Computed values

Calculations on an intermediate of the gas-phase ligand exchange Ta(CH3O)5 + SiH3N(CH3)2 → Ta(N(CH3)2)(CH3O)4 + SiH3OCH3 (singlet, with both the reactant and the product bonds) with ωB97X-D3(BJ) yield a Ta-O distance (bond that the reaction breaks) of 2.08 Å, a Ta-O Mayer bond order (bond that the reaction breaks) of 0.58, a Si-N distance (bond that the reaction breaks) of 1.85 Å, a Si-N Mayer bond order (bond that the reaction breaks) of 0.79, a Ta-N distance (bond that the reaction forms) of 2.28 Å and a Ta-N Mayer bond order (bond that the reaction forms) of 0.45.